DFT results

HSE06 predicts that the F<sub>i</sub> defect in B-tantala in No. 15 (remark: the guest may have taken a host atom's site) has a distance between F and its nearest neighbor Ta in the +3 charge state of 1.96 angstrom, a distance between F and its nearest neighbor Ta in the +2 charge state of 1.95 angstrom and a distance between F and its nearest neighbor Ta in the +1 charge state of 1.97 angstrom.